First-principles data

tetragonal cupric oxide (CuO) (P4_2/mmc, No. 131) by PBEsol → density of states within about 0.4 eV of the Fermi level 0.569 states/eV per atom
TaNb3V2N6 (P3m1) by WC → density of states within about 0.4 eV of the Fermi level 0.175 states/eV per atom
TiCuAl4 (P4/nmm), Ta substituting for Ti, 1 in 4 by PBE → density of states within about 0.4 eV of the Fermi level 0.649 states/eV per atom
tetragonal LaIrIn5 (P4/mmm, No. 123) by PBE → density of states within about 0.4 eV of the Fermi level 0.343 states/eV per atom
orthorhombic Cu6SbAsSe8 (Amm2, No. 38) by MS2 → density of states within about 0.4 eV of the Fermi level 0.321 states/eV per atom
rhombohedral Co3PdSi4 (R3, No. 146), Ga at the Co position, 1 in 12 by PBE → density of states within about 0.4 eV of the Fermi level 0.389 states/eV per atom
trigonal HfNbC2 (P3m1, No. 156), P at the C position, 1 in 18 by optB88-vdW → density of states within about 0.4 eV of the Fermi level 0.352 states/eV per atom
hexagonal Pt2Si3 (P6_3/mmc, No. 194), neutral vacancy on the Si sublattice (6-fold site), 40-atom cell by PBE → density of states within about 0.4 eV of the Fermi level 0.296 states/eV per atom
rhombohedral Ti6NbN7 (R-3m, No. 166), C at the N position (site 1 of 4), 4.76% C by vdW-DF-cx → density of states within about 0.4 eV of the Fermi level 0.420 states/eV per atom
LaNiBN (P4/nmm), neutral B-on-Ni antisite, 32-atom cell by AM05 → density of states within about 0.4 eV of the Fermi level 0.354 states/eV per atom
orthorhombic ZrTiH2 (Pmmm, No. 47), neutral Ti self-interstitial, 32-atom cell by PBE → density of states within about 0.4 eV of the Fermi level 0.644 states/eV per atom
cubic Hf3ZrN4 (Pm-3m, No. 221) by PBEsol → density of states within about 0.4 eV of the Fermi level 0.308 states/eV per atom, energy of mixing from HfN and ZrN in the Fm-3m structure 2.163 meV/atom
tetragonal Pt2ZnAg (P4/mmm, No. 123) by r2SCAN+SOC → density of states within about 0.4 eV of the Fermi level 0.425 states/eV per atom
RbKW2O6 (Fm-3m) by LDA (VWN) → density of states within about 0.4 eV of the Fermi level 0.202 states/eV per atom
hexagonal copper monosulfide, neutral vacancy on the Cu sublattice (3-fold site), 36-atom cell by LDA → density of states within about 0.4 eV of the Fermi level 0.386 states/eV per atom
ZrTiN2 (P4/mmm), neutral O interstitial, 32-atom cell by r²SCAN → density of states within about 0.4 eV of the Fermi level 0.397 states/eV per atom
monoclinic Hf4Nb2C3N3 (Pm, No. 6) by PBE → density of states within about 0.4 eV of the Fermi level 0.252 states/eV per atom
In3AsSb2 (P-3m1) by PBE+D3(BJ) → density of states within about 0.4 eV of the Fermi level 0.481 states/eV per atom
A15 Mo3Ga (Pm-3n, No. 223), neutral Mo-on-Ga antisite defect, 32-atom cell by PBE → density of states within about 0.4 eV of the Fermi level 0.549 states/eV per atom
TaMoSe4 (P-6m2), Cl substituting for Se (next to 3 Mo), 1 in 16 by PBE+D3(BJ) → density of states within about 0.4 eV of the Fermi level 0.444 states/eV per atom
monoclinic Pt3Ag2 (C2/m, No. 12), Cd at the Ag position, 25% Cd by r²SCAN → density of states within about 0.4 eV of the Fermi level 0.680 states/eV per atom
trigonal Ga3AlN3P (P3m1, No. 156), neutral vacancy on the Al sublattice, 32-atom cell by PBEsol → density of states within about 0.4 eV of the Fermi level 0.091 states/eV per atom
trigonal GeSi3C3Sn (P3m1, No. 156), Sb at the Ge position, 1 in 4 by LDA → density of states within about 0.4 eV of the Fermi level 0.190 states/eV per atom
lautite (CuAsS), Se at the S position, 1 in 8 by r²SCAN → density of states within about 0.4 eV of the Fermi level 0.075 states/eV per atom
tetragonal Ta2Ga3Ag3 (P-4m2, No. 115) by LDA → density of states within about 0.4 eV of the Fermi level 0.735 states/eV per atom
CoAuIn2 (Cmmm) by PBE → density of states within about 0.4 eV of the Fermi level 0.672 states/eV per atom, spin polarisation near the Fermi level -41.26 %
hexagonal CrMoCN (P-6m2, No. 187), neutral C-on-N antisite defect, 32-atom cell by r²SCAN → density of states within about 0.4 eV of the Fermi level 0.367 states/eV per atom
trigonal NbZrCN (P3m1, No. 156) by PBE → density of states within about 0.4 eV of the Fermi level 0.234 states/eV per atom, shear modulus (Hill average) 148.3 GPa, Young's modulus (Hill average) 374.6 GPa, elastic constant C11 499.7 GPa, elastic constant C12 155.2 GPa, elastic constant C13 129.1 GPa
monoclinic GaInP2 (C2/m, No. 12), Te at the P position, 1 in 18 by PBE → density of states within about 0.4 eV of the Fermi level 0.446 states/eV per atom
orthorhombic ZrPtGe2 (Pmn2_1, No. 31), neutral Zr self-interstitial, 32-atom cell by PBEsol → density of states within about 0.4 eV of the Fermi level 0.427 states/eV per atom
Hf2ZrTiN4 (Cmmm) by PBE → density of states within about 0.4 eV of the Fermi level 0.373 states/eV per atom
tetragonal Si2GeC (P-4m2, No. 115) by PBEsol → density of states within about 0.4 eV of the Fermi level 0.212 states/eV per atom